Calculated properties

Compound & Symmetry & System & Functional & Calculated minimum vertical band gap [eV] & experimental value \\
\hline
Nb2O5 & P2/m & - & LAK & 2.983 & Nb2O5 (orthorhombic, Pbam): band gap = 3.5 eV \\
W3MoO12 & Amm2 & -1% uniaxial strain along [100] & HSE06@PBE & 2.000 & - \\